Computed values

A surface W atom (bonded to 10 W, and to Cl of the adsorbate; 0.1 Å above the adsorbate-free surface's top heavy atom) beside intact adsorbed HCl on bare W(110) slab (coverage 0.88 per nm²) was studied in RPBE ΔSCF on r2SCAN+rVV10 geometries (remark: its lab check passed, but had no case like this; at best metastable, as a reacted form is lower), where its W 4f7/2 core-level binding energy (CLBE, Fermi-level reference, aligned to one measured peak) equals 31.27 eV and its ΔBE(W 4f7/2) vs. the substrate peak equals -0.12 eV.